Computed values

Within r2SCAN, Li3CoN2 [Ibam] is found to have a magnetization M of 0.00 Bohr magnetons per atom.
Within r²SCAN+rVV10, hexagonal Ca3BiI3 [P63/mmc, no. 194] is found to have a magnetization M of 0.00 Bohr magnetons per atom.
Within r2SCAN, trigonal NiRu3Os6Cu6Zn2H2 [P3m1, no. 156] is found to have a magnetization M of 0.00 Bohr magnetons per atom.
orthorhombic MgNiGa2 [Cmcm, no. 63] was studied in r²SCAN+rVV10, where its magnetization M equals 0.00 Bohr magnetons per atom.
PdAl2Br8 [C2/m] was studied in r²SCAN+rVV10, where its magnetization M equals 0.00 Bohr magnetons per atom.
monoclinic Cd2In2Te5 [P21, no. 4] was studied in r²SCAN+rVV10, where its magnetization M equals 0.00 Bohr magnetons per atom.
Within HSE06, YZnAsO [P4/nmm] is found to have a magnetization M of 0.00 Bohr magnetons per atom.
Within r²SCANh, tetragonal Ag8Cu8Al15SbS32 [P-4, no. 81] is found to have a magnetization M of 0.00 Bohr magnetons per atom.
orthorhombic NbMoInB2 [Immm, no. 71] was studied in r²SCAN+rVV10, where its magnetization M equals 0.00 Bohr magnetons per atom.
Within r2SCAN, ScTi2N3 [I4/mmm] is found to have a magnetization M of 0.00 Bohr magnetons per atom.
Within r²SCAN+rVV10, Bi31MoAs16S32 [Pm] is found to have a magnetization M of 0.00 Bohr magnetons per atom.
rhombohedral Sc8Hf7WN16 [R-3m, no. 166] was studied in r2SCAN, where its magnetization M equals 0.00 Bohr magnetons per atom.